DFT results

| Crystal | Case | Method | Remark | Ionization energy [eV] |
|---|---|---|---|---|
| PbCl2 | two-dimensional crystal | DFT (PBE) | - | 7.34 |
| SnBiSbTe4 | two-dimensional crystal, ε_biax = -1.5% in plane | WC | - | 4.79 |
| GaOCl | two-dimensional crystal | HSE06@PBE | - | 8.90 |
| KBiCl4 | two-dimensional crystal, fixed AgBiCl4 cell | DFT (LDA) | - | 7.82 |
| InS | sheet | DFT (PBE) | - | 6.34 |
| GaSe | two-dimensional crystal | DFT (PBEsol) | - | 5.85 |
| SnZrS4 | two-dimensional crystal | optB88-vdW | - | 6.56 |
| In6Se5S | sheet | rev-vdW-DF2 | doubtful | 6.15 |
| In5GaSe6 | sheet, +1% biaxial strain in its plane | PBE+rVV10L | doubtful | 5.87 |
| Bi2Se3 | sheet | hybrid DFT (HSE06) | - | 6.43 |
| GeSb2STe3 | two-dimensional crystal, -0.8% uniaxial strain along the shortest lattice vector | DFT (PBEsol) | doubtful | 4.41 |
| Mo2SeS3 | two-dimensional crystal, uniaxially strained by +1.6% along a shortest lattice vector, transverse dimensions unchanged | PW91 | - | 5.80 |